* (001)-oriented L10 PtMn surface, terminated by a half-occupied layer of Mn over Pt: r2SCAN vacuum work function 3.9 eV
* (10-11)-oriented Ti<sub>3</sub>MnCu<sub>2</sub>S<sub>8</sub> surface (R-3m), terminated by Ti over Cu: r2SCAN vacuum work function 3.4 eV